First-principles data

RPBE on rescaled PBEsol geometries run on copper (space group Fm-3m), Se adatom on the (111) surface, unreconstructed, with the B step (close-packed, with a triangular microfacet), on the vicinal (332) surface with terraces 11.7 Å wide, one Se per 7.6 Å of step (remark: not checked against measurements) finished: binding energy to the step (from its best terrace site to its best step site, positive if it gathers at steps) = 0.22 eV, change in the step energy per length (on moving the Se from the terrace to the step) = -28 meV/Å, log10 of the ratio of its best step site's occupancy to its best terrace site's (dilute Boltzmann estimate at 25 °C) = 3.6, log10 of the ratio of its best step site's occupancy to its best terrace site's (dilute Boltzmann estimate at 200 °C) = 2.3, log10 of the ratio of its best step site's occupancy to its best terrace site's (dilute Boltzmann estimate at 400 °C) = 1.6